formula & space group & case & functional & remark & result \\
\hline
non-crystalline In–Ga–Zn oxide with [In]:[Ga]:[Zn] = 2:1:3 & - & mean spectrum of 56 random O atoms, without defects, with a broadening of 1 eV, energy calibration based on the measured peak position of ZnO & r²SCAN with a full core hole & such values missed their lab check; a learned potential made the glass & oxygen K-edge photoabsorption onset (defined by σ reaching 0.25 Mb) 531.95 eV; absorption-weighted mean photon energy ⟨E⟩ at the O K edge from 528 to 548 eV 538.46 eV; E$_{peak}$ of the O K-edge absorption (single peak) 534.4 eV \\
reaction H$_2$O$_2$* → OOH* + H* on Rh(111) precovered with 1.3 hfac per nm² & - & 1.57 nm² cell, hfac: hexafluoroacetylacetonate & harmonic transition-state theory on r²SCAN+rVV10//rev-vdW-DF2 & the same calculation in rev-vdW-DF2 missed its lab check on clean surfaces' barriers; an adsorbed state may be short-lived; only an estimate, as no saddle converged; the slab's lower magnetic state isn't used; may be too fast, as any rise to the separated fragments isn't counted; a reactant or product has no intact minimum & log10(k$_1$/s⁻¹), forward step, T = 200 °C 4.5; log10(k$_1$/s⁻¹), forward step, T = 300 °C 5.8; log10(k$_1$/s⁻¹), forward step, T = 400 °C 6.7 \\
*Mo(HBr)(NH$_2$)Br → *Mo(NH$_2$)Br + *HBr on β-Mo$_2$N(001) (Mo/N-terminated) & - & - & harmonic transition-state theory on r²SCAN+rVV10//rev-vdW-DF2 & the same calculation in rev-vdW-DF2 missed its lab check on barriers; the program warned about an electronic state & log10(k$_{rev}$/s⁻¹) at 300 °C, per site at unit coverages 11.0 \\
baddeleyite-type HfO$_2$ & - & Nb$_{Hf}$–Sr$_{Hf}$ complex, charge -2, spin 1/2, about C1 symmetry, nucleus: Sr with 7 O at 2.29 to 2.47 Å, part of the defect, 3.31 Å from the atom with the most spin & PBEsol on HSE06 geometries & the isotropic part lacks core polarization & a$_{iso}$(⁸⁷Sr) 0.01 MHz; axial hyperfine constant b(⁸⁷Sr) (with A∥ = a + 2b) -0.12 MHz \\
wurtzite GaN & P63mc & Fe on Ga's site next to interstitial F, net spin 3 μB at charge +1 and 4 μB at charge 0, in a metastable form at charge 0 & DD-r²SCAN & the same atoms are lower as another defect; may be a broken-symmetry spin state; the pair isn't bound at some charges & ε(+/0) − E$_v$ 0.44 eV; E$_c$ − ε(+/0) 3.25 eV \\
Ir(111)-(2×2)-O (fcc hollow, 1/4 ML) & - & band of the bend of CH bonded to two C, Ir and Pt (the 3rd highest in wavenumber of 4 such; one mode per cell) at the reacting site after the step Pt(MeCp)Me3 → C9H15Pt* + H* (Pt(MeCp)Me3 dissociates at a C-H bond of the ring's methyl), in-plane cell area of 1.0 nm² & rev-vdW-DF2 & not checked against measurements; the product may have lower forms & IR band intensity per simulation cell (electric field along the surface normal) 3.5 km/mol \\
Si(100)-(2×1) surface with every surface dimer terminated by one Cl per atom & - & etch step (*Si)2SiCl2 + F(g) → (*Si)SiCl2F + *Si• (F• breaking the Si-Si back bond; once the site has reacted with 1 Cl2), surface area of 1.18 nm² per cell & r²SCAN+rVV10 & includes the strain of a crowded layer & ZPE correction to the adsorption energy before reaction 0.02 eV \\
Ni_4 on ML 1T-PtSe$_2$ & - & adsorbed without reacting with the surface & HSE06+D3(BJ)//r²SCAN+rVV10 & the same calculation in r2SCAN+rVV10 missed its lab check; rests on an intact structure that is metastable against reacting with the surface; the program warned about an electronic state & E$_{upright}$/heaped − E$_{flat}$ -0.70 eV \\